{"formula": "Na (110)/Ru₇B₃ (101̄0) interface", "xc": "r2SCAN+rVV10", "W_sep [J/m^2]": 1.69, "minimum distance across the interface d_min [Å]": 2.55, "contact potential difference Φ(Na) − Φ(Ru₇B₃) [eV]": -1.91}
{"formula": "R-3m NaInSe2(01-12) on I4/mmm Sm2O2Te(102), fit 2", "xc": "r2SCAN+rVV10 with HSE06 band edges", "remark": "4f levels left out", "valence band step from Sm₂O₂Te to NaInSe₂ [eV]": -1.50, "conduction band step from Sm₂O₂Te to NaInSe₂ [eV]": -1.74}
{"formula": "WTe₂/MoS₂ bilayer", "xc": "r2SCAN+rVV10 with HSE06 band edges", "remark": "this method failed a lab check: barrier for holes", "valence band step from WTe₂ to MoS₂ [eV]": -1.45}
{"formula": "I4/mmm ZrH2(101) on F-43m InAs(110), fit 2", "xc": "r2SCAN+rVV10 with HSE06 band edges", "remark": "this method failed a lab check: a barrier's change between two metals on one substrate", "n-SBH [eV]": -0.636, "p-SBH [eV]": 0.927}
{"formula": "NdGa₂ (101̄2)/ZnSnSb₂ (110) interface", "xc": "r2SCAN+rVV10", "minimum distance across the interface d_min [Å]": 2.49, "interface dipole potential step ΔV [eV]": -1.88}
{"formula": "Pd(111) on MgO(110) (rock salt structure)", "xc": "r2SCAN+rVV10", "remark": "this method failed a lab check: a work of adhesion's change between two substrates", "W_sep [J/m^2]": 2.08, "work of adhesion W_ad (at most 2γ_metal) [J/m^2]": 2.08, "contact angle [degrees]": 84.3, "lab value": "Pd on MgO: work of adhesion = 1.11 J/m² ((100) face, solid metal particles, ultrahigh vacuum, HRTEM particle shape)"}
{"formula": "monolayer Sb2Te3 on Co(0001)", "xc": "r2SCAN+rVV10 with HSE06 band edges", "remark": "this method failed a lab check: a barrier's change between two contacts, against spectra", "n-SBH [eV]": -0.350, "p-SBH [eV]": 1.08}
{"formula": "MoO₃ (100)/SnTe (110) interface", "xc": "r2SCAN+rVV10", "W_sep [J/m^2]": 0.355, "minimum distance across the interface d_min [Å]": 2.37, "interface dipole potential step ΔV [eV]": 1.89}